Calculated properties

| compound | system | functional | remark | oxygen-17 quadrupolar coupling C_Q [MHz] |
|---|---|---|---|---|
| amorphous InGaZnO₄ generated with a cooling rate of 3 K/ps | O atom (bonded to 2 In and 1 Zn at 1.91 to 2.09 Å), pristine structure from quench run 7 | LAK on r2SCAN geometries | such values missed their lab check; a learned potential made the glass | 4.94 |